bare Si(100) p(2x2) slab with tilted dimers, one impact of a neutral 25 eV F atom, incidence: normal, aim offset: 0.1 Å from the highest Si, impact parameters: 0.10 Å (Si, top) and 1.82 Å (Si, 1.4 Å below top), slab: 0 K by RPBE on r²SCAN geometries (remark: not checked against measurements; the pseudopotentials make the closest collision's repulsion too low; the slab is thin for this impact; an atom too slow to escape was removed all the same; not converged with the k-mesh; one trajectory, not a mean) => lasting change in total energy on going from the undisturbed target and free incident particle to the relaxed target plus any departed particles at rest 5.17 eV
amorphous ternary oxide containing indium and zinc in a mole ratio of 1 to 2, O atom (neighbours Zn at 1.94 Å (which has 4 O), Zn at 1.98 Å (4 O), Zn at 2.02 Å (4 O), In at 2.13 Å (4 O); 2.59 Å from the defect) at an O vacancy holding two H (charge 0; as two H on metals; the missing O was bonded to 1 In and 3 Zn; nearest metals Zn at 1.8 Å, In at 1.8 Å, Zn at 2.2 Å, Zn at 2.7 Å and In at 3.2 Å) by LAK on r²SCAN geometries (remark: such values missed their lab check; a learned potential made the glass) => ¹⁷O QCC (C_Q) -3.14 MHz, EFG asymmetry parameter η 0.41
amorphous In-Zn oxide (In:Zn = 1:5), O atom (neighbours Zn at 1.89 Å (which has 4 O), Zn at 1.94 Å (4 O), Zn at 1.96 Å (3 O), Zn at 2.04 Å (5 O); 2.79 Å from the defect) at interstitial H (charge -1; as H on metal; nearest metals Zn at 1.7 Å, Zn at 1.7 Å, Zn at 2.9 Å, Zn at 3.1 Å and Zn at 3.2 Å) by r2SCAN (remark: not checked against measurements; a learned potential made the glass; usually not the lowest form at this charge; without the cell's charged background, about 0.2 eV higher per unit of positive charge; with the core hole its sign may differ) => initial-state O 1s core-level binding energy shift relative to the O average in the defect-free film -0.42 eV, O 1s binding energy shift without final-state effects, relative to the same atom in the absence of the defect -0.72 eV
β-Si3N4(0001) functionalized with NH2 at 6.0/nm² and NH at 6.0/nm², band of the bend of NH bonded to two Si (mixed with the antisymmetric Si-N stretch of NH bonded to two Si; the 2nd highest in wavenumber of 3 such; one mode per cell) at the reacting site before the step N-HfCl3* + NH3 → N-HfCl2(NH2)* + HCl (earlier: HfCl4 binds at N-H and loses Cl as HCl), slab model with a cell area of 1.5 nm² by r²SCAN+rVV10 (remark: such values missed their lab check in r2SCAN+rVV10) => harmonic wavenumber 1170 cm⁻¹, harmonic frequency with H replaced by D 1013 cm⁻¹
monoclinic ZrO2, substitutional tungsten impurity at the zirconium site, charge +1, spin 1/2, about C1 symmetry, nucleus: O with 1 W at 1.95 Å and 2 Zr at 2.13 to 2.24 Å, 1.95 Å from the atom with the most spin by DD-PBE0 on HSE06 geometries => a_iso(¹⁷O) 0.39 MHz, A_dip(¹⁷O) (A∥ = A_iso + 2A_dip) -5.16 MHz, electric quadrupole interaction constant eQV_zz/h of O-17 -2.69 MHz, Voronoi spin population of the atom 0.032 electrons
WCl5 adsorbate on a clean GaN(10-10) substrate, adsorbed as the whole molecule, 1.01 per square nanometre by rev-vdW-DF2//r²SCAN+rVV10 (remark: not checked against measurements; at best metastable, as a reacted form is lower in r2SCAN+rVV10) => E_ads (negative for stable adsorption) -3.89 eV
Re (P63/mmc), Ca migration by the vacancy mechanism, on Re's site, paired with a vacancy of Re by PBEsol on r²SCAN geometries (remark: not checked against measurements) => 3D migration barrier 1.95 eV, highest saddle-point energy for solute jumps, relative to the most stable solute–vacancy pair 0.01 eV
elementary step Ru(acac)3* → Ru(CH3C(O)CHC(CH2)O)(acac)2* + H* on Ru(0001) with 23.9 B nm⁻² preadsorbed, 1.59 nm² cell, acac: acetylacetonate by harmonic transition-state theory on RPBE//rev-vdW-DF2 (remark: the surface itself rearranges; the layer rearranges into a lower form than its reference; the search may have missed a lower arrangement of the layer; may be too fast, as any rise to the separated fragments isn't counted; the reactant is unbound in this method, so this means little) => log10(k_1/s⁻¹), forward step, T = 200 °C -0.5, log10(k_1/s⁻¹), forward step, T = 300 °C 1.9, log10(k_1/s⁻¹), forward step, T = 400 °C 3.5